Simulation summary

We ran EAM (force field) on FeCoPt (space group Imm2, orthorhombic) and found that its Voigt–Reuss–Hill shear modulus is 46.74 GPa, its Hill Young's modulus E_H is 129.8 GPa, its Poisson's ratio (Voigt–Reuss–Hill average) is 0.389, its isotropic aggregate V_P is 4.255 km/s, its isotropic aggregate V_S is 1.817 km/s and its θ_D from the mean sound velocity is 266.2 K. We ran PET-MAD-S 1.6 (machine-learned potential) on ordered Ge₀.₃Si₀.₇ (space group Cm, monoclinic) and found that its Voigt–Reuss–Hill shear modulus is 51.45 GPa, its Hill Young's modulus E_H is 127.7 GPa, its Poisson's ratio (Voigt–Reuss–Hill average) is 0.240 and its Vickers hardness (empirical model) is 7.769 GPa.